Simulation summary

Compound & Symmetry & Theory & Result \\
\hline
NiTc5Y3Si6 & F222 & PBEsol, fully quasi-harmonic & mean linear thermal expansion coefficient at 300 K (full QHA, PBEsol) 7.0 ×10⁻⁶ K⁻¹ \\
IrSn2KS6 & C2/m & GLLB-SC & calculated minimum direct gap minus fundamental gap from GLLB-SC 0.05 eV \\
Ta2CeO6 & Pmma & GGA-PBE & density ρ 7.88 g cm⁻³; ΔE vs. competing phases 22 meV per atom; cohesive energy 7.35 eV per atom; DOS at the Fermi level 0.81 per eV per atom \\
K2SiP2 & Ibam & LAK & density ρ 2.07 g cm⁻³; ΔE vs. competing phases -110 meV per atom \\